Calculated properties

| formula | system | functional | remark | result |
|---|---|---|---|---|
| fluorine-doped TiO$_{2}$ in the anatase (I41/amd) structure (F on 0.781% of O sites, 4.6×10²⁰ F atoms per cm³) | periodic array of neutral dopants, at the undoped r2SCAN lattice, no spin-orbit coupling | r²SCAN | not checked against measurements | shift of the valence band edge on doping (aligned at the host's cores) -0.024 eV; spectral weight kept by the valence band edge 99 %; share of the valence band edge on F 0.0 %; shift of the conduction band edge on doping (aligned at the host's cores) 0.015 eV; spectral weight kept by the conduction band edge 99 %; share of the conduction band edge on F 0.0 % |
| crystalline silicon (Fd-3m) with 7.7×10²⁰ cm⁻³ of sulfur impurities occupying 1.56% of the lattice sites | periodic array of neutral dopants, at the undoped r2SCAN lattice, no spin-orbit coupling | TASK on r2SCAN geometries | not checked against measurements; its carriers are neither clearly free nor bound | shift of the valence band edge on doping (aligned at the host's cores) -0.105 eV; spectral weight kept by the valence band edge 96 %; share of the valence band edge on S 1.7 % |
| AlAs (space group F-43m) doped with 6.8×10²⁰ cm⁻³ Cd occupying 3.12% of the Al sublattice | periodic array of neutral dopants, at the undoped r2SCAN lattice, no spin-orbit coupling | TASK on r2SCAN geometries | not checked against measurements | shift of the valence band edge on doping (aligned at the host's cores) 0.157 eV; spectral weight kept by the valence band edge 81 %; share of the valence band edge on Cd 5.6 %; shift of the conduction band edge on doping (aligned at the host's cores) 0.059 eV; spectral weight kept by the conduction band edge 98 %; share of the conduction band edge on Cd 1.4 % |
| 3C-SiC (F-43m) with Pb on 6.25% of the Si sites (3.0×10²¹ cm⁻³) | periodic array of neutral dopants, at the undoped r2SCAN lattice, no spin-orbit coupling | TASK on r2SCAN geometries | not checked against measurements | shift of the valence band edge on doping (aligned at the host's cores) 0.056 eV; spectral weight kept by the valence band edge 82 %; share of the valence band edge on Pb 6.2 %; shift of the conduction band edge on doping (aligned at the host's cores) 0.138 eV; spectral weight kept by the conduction band edge 92 %; share of the conduction band edge on Pb 6.4 % |
| tellurium-doped diamond (Fd-3m, 0.781% of C sites substituted, 1.4×10²¹ cm⁻³) | periodic array of neutral dopants, at the undoped r2SCAN lattice, site symmetry 3m, no spin-orbit coupling | LAK on r2SCAN geometries | not checked against measurements; another form is close in energy, and other methods may prefer it | shift of the valence band edge on doping (aligned at the host's cores) 0.062 eV; spectral weight kept by the valence band edge 93 %; share of the valence band edge on Te 3.8 % |
| GaP (F-43m) with Be on 3.12% of the Ga sites (7.7×10²⁰ cm⁻³) | periodic array of neutral dopants, at the undoped r2SCAN lattice, no spin-orbit coupling | r²SCAN | not checked against measurements | shift of the valence band edge on doping (aligned at the host's cores) 0.054 eV; spectral weight kept by the valence band edge 99 %; share of the valence band edge on Be 0.6 %; shift of the conduction band edge on doping (aligned at the host's cores) 0.056 eV; spectral weight kept by the conduction band edge 99 %; share of the conduction band edge on Be 0.5 % |
| GaSb (space group F-43m) doped with 5.5×10²⁰ cm⁻³ C occupying 3.12% of the Ga sublattice | periodic array of neutral dopants, at the undoped r2SCAN+rVV10 lattice, no spin-orbit coupling | r²SCAN | not checked against measurements; its carriers are neither clearly free nor bound | shift of the valence band edge on doping (aligned at the host's cores) -0.033 eV; spectral weight kept by the valence band edge 96 %; share of the valence band edge on C 0.6 % |
| BP (space group F-43m) doped with 6.7×10²⁰ cm⁻³ Se occupying 1.56% of the P sublattice | periodic array of neutral dopants, at the undoped r2SCAN lattice, no spin-orbit coupling | LAK on r2SCAN geometries | not checked against measurements | shift of the valence band edge on doping (aligned at the host's cores) -0.035 eV; spectral weight kept by the valence band edge 99 %; share of the valence band edge on Se 0.6 %; shift of the conduction band edge on doping (aligned at the host's cores) -0.058 eV; spectral weight kept by the conduction band edge 98 %; share of the conduction band edge on Se 2.4 % |
| Zn2SnO4 (P4122) with Mo on 6.25% of the Sn sites (7.7×10²⁰ cm⁻³) | periodic array of neutral dopants, at the undoped r2SCAN lattice, no spin-orbit coupling | LAK on r2SCAN geometries | not checked against measurements | shift of the valence band edge on doping (aligned at the host's cores) -0.006 eV; spectral weight kept by the valence band edge 98 %; share of the valence band edge on Mo 0.2 %; spin splitting of the valence band edge (minority minus majority) 0.008 eV; shift of the conduction band edge on doping (aligned at the host's cores) 0.073 eV; spectral weight kept by the conduction band edge 97 % |
| rutile GeO2 (P42/mnm) with Nb on 2.08% of the Ge sites (7.5×10²⁰ cm⁻³) | periodic array of neutral dopants, at the undoped r2SCAN lattice, no spin-orbit coupling | LAK on r2SCAN geometries | not checked against measurements | shift of the valence band edge on doping (aligned at the host's cores) -0.010 eV; spectral weight kept by the valence band edge 99 %; share of the valence band edge on Nb 0.0 %; spin splitting of the valence band edge (minority minus majority) -0.001 eV; shift of the conduction band edge on doping (aligned at the host's cores) 0.105 eV; spectral weight kept by the conduction band edge 96 % |
| F-43m phase of AlSb with Zn-for-Al substitution at 6.25% of the Al positions (doping level 1.1×10²¹ cm⁻³) | periodic array of neutral dopants, at the undoped r2SCAN+rVV10 lattice, no spin-orbit coupling | HSE06 on r2SCAN geometries | not checked against measurements | shift of the valence band edge on doping (aligned at the host's cores) 0.148 eV; spectral weight kept by the valence band edge 96 %; share of the valence band edge on Zn 2.1 %; shift of the conduction band edge on doping (aligned at the host's cores) 0.086 eV; spectral weight kept by the conduction band edge 99 %; share of the conduction band edge on Zn 1.9 % |
| Te-doped GaAlAs$_{2}$ (P-4m2, 3.12% of As sites substituted, 6.8×10²⁰ cm⁻³) | ordered alloy, periodic array of neutral dopants, at the undoped r2SCAN lattice, no spin-orbit coupling | HSE06 on r2SCAN geometries | not checked against measurements | shift of the valence band edge on doping (aligned at the host's cores) -0.051 eV; spectral weight kept by the valence band edge 100 %; share of the valence band edge on Te 2.8 %; shift of the conduction band edge on doping (aligned at the host's cores) -0.055 eV; spectral weight kept by the conduction band edge 99 %; share of the conduction band edge on Te 1.3 % |
| Si-doped InAlP$_{2}$ (P-4m2, 3.12% of In sites substituted, 3.4×10²⁰ cm⁻³) | ordered alloy, periodic array of neutral dopants, at the undoped r2SCAN lattice, no spin-orbit coupling | r²SCAN | not checked against measurements | shift of the valence band edge on doping (aligned at the host's cores) -0.018 eV; spectral weight kept by the valence band edge 97 %; share of the valence band edge on Si 0.1 %; shift of the conduction band edge on doping (aligned at the host's cores) -0.068 eV; spectral weight kept by the conduction band edge 91 %; share of the conduction band edge on Si 4.1 % |
| GaAs (F-43m) with F on 6.25% of the As sites (1.4×10²¹ cm⁻³) | periodic array of neutral dopants, at the undoped r2SCAN lattice, site symmetry mm2, no spin-orbit coupling | r²SCAN | not checked against measurements; the host is distorted throughout the cell | shift of the valence band edge on doping (aligned at the host's cores) -0.186 eV; spectral weight kept by the valence band edge 74 %; share of the valence band edge on F 0.7 %; shift of the conduction band edge on doping (aligned at the host's cores) 0.213 eV; spectral weight kept by the conduction band edge 56 %; share of the conduction band edge on F 0.2 % |
| antimony-doped diamond (Fd-3m, 3.12% of C sites substituted, 5.5×10²¹ cm⁻³) | periodic array of neutral dopants, at the undoped r2SCAN lattice, no spin-orbit coupling | HSE06 on r2SCAN geometries | not checked against measurements | shift of the valence band edge on doping (aligned at the host's cores) 0.270 eV; spectral weight kept by the valence band edge 81 %; share of the valence band edge on Sb 14 %; shift of the conduction band edge on doping (aligned at the host's cores) -0.401 eV; spectral weight kept by the conduction band edge 91 %; share of the conduction band edge on Sb 21 % |
| rutile GeO$_{2}$ (P42/mnm) doped with W on 2.08% of the Ge sites (7.5×10²⁰ cm⁻³) | periodic array of neutral dopants, at the undoped r2SCAN lattice, site symmetry mmm, no spin-orbit coupling | LAK on r2SCAN geometries | not checked against measurements; another form is close in energy, and other methods may prefer it | shift of the valence band edge on doping (aligned at the host's cores) -0.011 eV; spectral weight kept by the valence band edge 100 %; share of the valence band edge on W 0.0 %; spin splitting of the valence band edge (minority minus majority) 0.005 eV; shift of the conduction band edge on doping (aligned at the host's cores) 0.089 eV; spectral weight kept by the conduction band edge 97 % |
| hexagonal 2H-WSe$_{2}$ (P63/mmc) with Se sites 1% occupied by Cl (3.2×10²⁰ dopants/cm³) | bulk layered crystal, periodic array of neutral dopants, at the undoped r2SCAN+rVV10 lattice, no spin-orbit coupling | r2SCAN on r2SCAN+rVV10 geometries | not checked against measurements | shift of the valence band edge on doping (aligned at the host's cores) -0.014 eV; spectral weight kept by the valence band edge 99 %; share of the valence band edge on Cl 0.1 %; shift of the conduction band edge on doping (aligned at the host's cores) -0.040 eV; spectral weight kept by the conduction band edge 94 %; share of the conduction band edge on Cl 1.5 % |
| H_O-doped α-Ga$_{2}$O$_{3}$ (R-3c) at 4.17% O-site occupancy (2.6×10^21 cm^-3) | periodic array of neutral dopants, at the undoped r2SCAN lattice, no spin-orbit coupling | HSE06 on r2SCAN geometries | not checked against measurements; its carriers are neither clearly free nor bound | shift of the valence band edge on doping (aligned at the host's cores) -0.076 eV; spectral weight kept by the valence band edge 86 %; share of the valence band edge on H 1.3 %; shift of the conduction band edge on doping (aligned at the host's cores) 0.186 eV; spectral weight kept by the conduction band edge 89 %; share of the conduction band edge on H 2.7 % |
| InAs (space group F-43m) doped with 2.8×10²⁰ cm⁻³ P occupying 1.56% of the As sublattice | periodic array of neutral dopants, at the undoped r2SCAN+rVV10 lattice, no spin-orbit coupling | LAK on r2SCAN geometries | not checked against measurements | shift of the valence band edge on doping (aligned at the host's cores) -0.006 eV; spectral weight kept by the valence band edge 100 %; share of the valence band edge on P 0.9 %; shift of the conduction band edge on doping (aligned at the host's cores) -0.001 eV; spectral weight kept by the conduction band edge 100 %; share of the conduction band edge on P 0.8 % |
| F-substituted R3m InGaZnO$_{4}$ (O-site fraction 1%, dopant density 4.9×10²⁰ cm⁻³) | crystal with Ga and Zn in separate layers, periodic array of neutral dopants, site beside 1 Ga and 3 Zn, at the undoped r2SCAN lattice, site symmetry 3m, no spin-orbit coupling | r²SCAN | not checked against measurements; another form is close in energy, and other methods may prefer it | shift of the valence band edge on doping (aligned at the host's cores) -0.027 eV; spectral weight kept by the valence band edge 92 %; share of the valence band edge on F 0.1 %; shift of the conduction band edge on doping (aligned at the host's cores) -0.033 eV; spectral weight kept by the conduction band edge 99 %; share of the conduction band edge on F 0.1 % |
| Ti-substituted R3m InGaZnO$_{4}$ (In-site fraction 4%, dopant density 4.9×10²⁰ cm⁻³) | crystal with Ga and Zn in separate layers, periodic array of neutral dopants, at the undoped r2SCAN lattice, no spin-orbit coupling | r²SCAN | not checked against measurements | shift of the valence band edge on doping (aligned at the host's cores) 0.005 eV; spectral weight kept by the valence band edge 99 %; share of the valence band edge on Ti 0.0 %; shift of the conduction band edge on doping (aligned at the host's cores) 0.016 eV; spectral weight kept by the conduction band edge 99 %; share of the conduction band edge on Ti 0.6 % |
| hexagonal 2H-WS$_{2}$ (P63/mmc) with S sites 2.08% occupied by Cl (7.7×10²⁰ dopants/cm³) | bulk layered crystal, periodic array of neutral dopants, at the undoped r2SCAN+rVV10 lattice, site symmetry 3m, no spin-orbit coupling | TASK on r2SCAN+rVV10 geometries | not checked against measurements; another form is close in energy, and other methods may prefer it; its carriers are neither clearly free nor bound | shift of the valence band edge on doping (aligned at the host's cores) -0.031 eV; spectral weight kept by the valence band edge 99 %; share of the valence band edge on Cl 0.2 %; spin splitting of the valence band edge (minority minus majority) 0.024 eV |